| crystal | symmetry | system | functional | remark | formation energy [eV] |
|---|---|---|---|---|---|
| AgPd2AuO4 | P2/m | neutral missing O atom (v_{O}) (4-fold site), 24-atom cell, from the pure elements | r²SCAN | - | 1.9 |
| Y8Si3Te3Se | R-3m | neutral Se interstitial, 30-atom cell, from the pure elements | SG4 | doubtful: it includes the strain energy of another functional's geometry | -4.6 |
| HfFePd6 | P63/mmc | neutral missing Hf atom (v_{Hf}), 32-atom cell, from the pure elements | MS-B86bl | doubtful: it includes the strain energy of another functional's geometry | 4.8 |
| In5Ga3P4As4 | Cm | neutral antisite Ga on the In sublattice (Ga_{In}) (site 2 of 5), 32-atom cell, from the pure elements | SevenNet-0 (machine-learned potential) | - | -0.3 |
| LaVNiP2 | I-4m2 | neutral P vacancy, 25-atom cell, from the pure elements | r²SCAN | doubtful: it includes the strain energy of another functional's geometry | 3.4 |
| La8Ge5As | I-4 | neutral antisite As on the Ge sublattice (As_{Ge}) (site 1 of 2), 28-atom cell, from the pure elements | r²SCAN | - | -1.3 |
| AsP | P3m1 | neutral O in an interstitial position (O_{i}), 36-atom cell, As-rich | SCAN+rVV10 | doubtful: it includes the strain energy of another functional's geometry | -0.5 |
| Pd6AuSn12 | R-3 | neutral interstitial Au (Au_{i}), 38-atom cell, from the pure elements | TM | doubtful: it includes the strain energy of another functional's geometry | -1.9 |
| SnSi5C3Ge3 | Pmm2 | neutral missing C atom (v_{C}) (site 3 of 3), 48-atom cell, from the pure elements | SG4 | doubtful: it includes the strain energy of another functional's geometry | 0.4 |
| Ca4Mg3 | R-3 | neutral antisite Ca on the Mg sublattice (Ca_{Mg}), 28-atom cell, Ca-rich | PET-MAD-S 1.6 (machine-learned potential) | - | 0.3 |
| Sr2Au4Zn3Ga | P-4m2 | neutral antisite Zn on the Au sublattice (Zn_{Au}) (site 1 of 3), 30-atom cell, from the pure elements | PBEsol | - | 0.6 |
| Cd2Zn3STe4 | Cm | neutral H in an interstitial position (H_{i}), 40-atom cell, from the pure elements | HSE06 | doubtful: it includes the strain energy of another functional's geometry | 1.2 |
| lead hafnate | R3m | neutral missing Pb atom (v_{Pb}), 35-atom cell, from the pure elements | MACE-MPA-0+D3(BJ) (machine-learned potential) | - | 3.3 |
| NbO-type molybdenum mononitride | - | neutral missing N atom (v_{N}), 24-atom cell, Mo-rich | HSE06 | doubtful: it includes the strain energy of another functional's geometry | 1.9 |
| YZr2Cu9 | R-3m | neutral antisite Y on the Zr sublattice (Y_{Zr}), 36-atom cell, from the pure elements | AM05 | doubtful: it includes the strain energy of another functional's geometry | -0.1 |
| C3Se2Cl4 | P21/m | neutral C vacancy (next to 2 C), 36-atom cell, from the pure elements | LDA | doubtful: it includes the strain energy of another functional's geometry | 1.9 |
| La2Ir3AgGa4 | P-4m2 | neutral interstitial Ir (Ir_{i}), 30-atom cell, from the pure elements | SCAN+rVV10 | doubtful: it includes the strain energy of another functional's geometry | 0.6 |
| Ba2AuIn4Ge3 | P-4m2 | neutral missing Ge atom (v_{Ge}) (4-fold site), 30-atom cell, from the pure elements | PBEsol | doubtful: it relaxed to a cell whose proportions differ from the given one's by over 8% | 0.0 |
| Ba2Pd6SnSb | C2/m | neutral missing Ba atom (v_{Ba}), 30-atom cell, from the pure elements | MACE-MPA-0 (machine-learned potential) | - | 3.6 |
| TiMn2Al | P4/mmm | neutral Al vacancy, 32-atom cell, from the pure elements | PBEsol | - | 4.0 |
| HgZnSSe | Pm | neutral antisite Se on the S sublattice (Se_{S}) (next to 1 Hg and 3 Zn), 32-atom cell, from the pure elements | r²SCAN | - | 0.1 |
| Sc2AuAl3 | R-3m | neutral antisite Au on the Sc sublattice (Au_{Sc}), 24-atom cell, from the pure elements | r2SCAN+SOC | doubtful: it includes the strain energy of another functional's geometry | 1.3 |
| spinel mercury chromium selenide | - | neutral antisite Se on the Hg sublattice (Se_{Hg}), 28-atom cell, from the pure elements | r²SCAN | - | 1.5 |
| Ta2W5MoN8 | P1 | neutral N vacancy (site 3 of 8), 32-atom cell, from the pure elements | MACE-MPA-0 (machine-learned potential) | - | 1.3 |
| PbCd3SeTe3 | Pmm2 | neutral missing Pb atom (v_{Pb}), 32-atom cell, from the pure elements | r²SCAN | - | 1.8 |
| ZrFe10Si2 | C2/m | neutral Fe-on-Si antisite, 26-atom cell, from the pure elements | PET-OMat-S (machine-learned potential) | - | 1.5 |
| Li2InAlSe4 | I-42m | neutral antisite Al on the Li sublattice (Al_{Li}), 40-atom cell, from the pure elements | r2SCAN+D3(BJ) | doubtful: it includes the strain energy of another functional's geometry | 3.2 |
| Na2LiRhH6 | P-3m1 | neutral interstitial Li (Li_{i}), 60-atom cell, from the pure elements | SevenNet-l3i5+D3(BJ) (machine-learned potential) | - | -0.5 |
| Ge2SiC | Pm | neutral missing Si atom (v_{Si}) (next to 2 Ge and 2 Si), 24-atom cell, from the pure elements | optB88-vdW | doubtful: it includes the strain energy of another functional's geometry | 0.9 |
| Y2Pt5Cu5 | Pmmm | neutral antisite Cu on the Y sublattice (Cu_{Y}) (18-fold site), 24-atom cell, from the pure elements | r2SCAN+SOC | doubtful: it includes the strain energy of another functional's geometry | 4.6 |
| Y2SSeH2 | P-3m1 | neutral S-on-Se antisite, 54-atom cell, from the pure elements | PET-OMat-S+D3(BJ) (machine-learned potential) | - | -0.5 |
| Ca4Pd2N | I4/mmm | neutral O in an interstitial position (O_{i}), 35-atom cell, from the pure elements | PBEsol | - | -3.7 |